oxygen interstitial close to the amorphous HfO$_{2}$/amorphous In$_{3}$GaZn$_{2}$O$_{8}$ interface, 2.8 Å from interface 1 in a-HfO$_{2}$, coordinated by 3 Hf and 1 O in the +2 charge state and by 3 Hf in the -2 charge state
functional: HSE
remark: one site in one model; one charge is only metastable; the glass itself may hold the carrier; the defect moves or rebonds away from this site; a charge may be bound only by the small cell; this method missed its lab check; includes rebonding
vertical transition level relative to the a-In$_{3}$GaZn$_{2}$O$_{8}$ valence band maximum, q = +1 → 0: 1.15 eV
reorganization energy in the final charge state, q = +1 → 0: 1.51 eV
mass-weighted displacement ΔQ between charge states +1 and 0: 5.3 amu^½ Å